crystal	case	method	softest optical mode frequency at q = 0 (negative if unstable) [cm-1]
marcasite-type ruthenium diarsenide	(001) in-plane biaxial strain of +1%	GGA-PBE	123.1